First-principles data

We ran r2SCAN with HSE06 band edges on F on O's site in CsPbAsO4 (P21/m) (site 2e at 0.91 0.25 0.69, in the growth that favours it most) and found that its formation energy with the Fermi level at midgap is 0.94 eV.

When the (100) surface of Sr3SbP (Pnma) (ending in 2 Sr over Sb) is calculated with r2SCAN+rVV10, the change in distance of the outermost Sr atoms from the slab midplane on relaxation is -0.49 Å.

We ran r2SCAN+rVV10 with HSE06 band edges on a B-for-S substitution (B_{S}) in tungstenite (WS₂) (P6₃/mmc, #194) (in the growth that favours it most) and found that its charge-state 0 formation energy (E_F at the VB maximum) is 3.44 eV and its charge-state -1 formation energy (E_F at the VB maximum) is 3.54 eV.

We ran DFT (r2SCAN) on the (001) surface of NbMnP (Pnma) (ending in Mn over P) and found that its E_surf is 2.0 J/m2.

We ran DFT (r2SCAN) on the (100) surface of B2 ScIr (Pm-3m) (ending in half a plane of Ir over Sc) and found that its E_surf is 2.3 J/m2.

We ran r2SCAN+rVV10 on MnSbS₂Cl (Pnma, #62) and found that its formation energy relative to the convex hull is 0.0 meV per atom, its cohesive energy is 3.65 eV atom⁻¹, its ρ is 4.22 g/cm^3 and its ΔE_f with SOC is -0.904 eV atom⁻¹.

When the complex formed by C on the Si site and a Cl-for-C substitution (C_{Si}–Cl_{C}) in 4H-SiC (P6₃mc, #186) is calculated with DFT (r2SCAN) (remark: C_Si–Cl_C can rearrange into a lower defect), the E(3+/2+) - E_VBM is 0.53 eV, the E(2+/+) - E_VBM is 1.59 eV and the E(+/0) - E_VBM is 2.15 eV.

We ran hybrid DFT (HSE06) on the (100) surface of SrLa3MgAlO8 (Amm2) (ending in half a plane of O over SrLaAlO2, from the bulk band edges) and found that its electron affinity is 2.3 eV.

We ran r2SCAN with HSE06 band edges on a Sb-for-Si substitution (Sb_{Si}) in hexagonal CrSi₂ (in the growth that favours it most) (remark: further charges may be stable) and found that its formation energy with the Fermi level at midgap is 3.25 eV.

We ran r2SCAN+rVV10 with HSE06 band edges on Al on Zn's site in ZnIn2Te3Se (P1) (in the growth that favours it most) (remark: further charges may be stable) and found that its charge-state +1 formation energy (E_F at the VB maximum) is -0.36 eV and its charge-state 0 formation energy (E_F at the VB maximum) is 1.27 eV.

We ran HSE06 on a learned potential's paths on Sr interstitial migration in Sr₃La(CN₂)₂F₅ (Cm, #8) (ion charge: 2, path: the easiest) and found that its migration energy barrier is 0.93 eV.

We ran r2SCAN+rVV10 on the (010) surface of KCeSiS4 (P21/m) (ending in half a plane of S over KCeSiS2) and found that its change in distance of the outermost S atoms from the slab midplane on relaxation is -0.09 Å.